Calculated properties

When the recoil ejection of HfS from the surface of rearranged form of bare monoclinic HfO2(001), then modified (O replaced by S: 8.5 per nm²) (kick along the outward normal to the group HfS as a whole with ligands that it shared with its neighbours, which has 2 Hf-O, 3 Hf-S and 1 S-Hf bonds to the surface and whose Hf lies 1.38 Å below the highest atom, 1.06 nm² cell at 0 K, one trajectory after a recoil of 15.58 eV, the departing fragment being the kicked atoms with any ligands that hung on them, less any that have broken away) is calculated with r2SCAN molecular dynamics, the drag-back force on the escaping fragment at 127.84 fs is 2.18 eV/Å, the drag-back force on the escaping fragment at 154.84 fs is 3.87 eV/Å, the drag-back force on the escaping fragment at 196.84 fs is -2.00 eV/Å, the drag-back force on the escaping fragment at 238.84 fs is 2.75 eV/Å and the drag-back force on the escaping fragment at 289.84 fs is 0.56 eV/Å.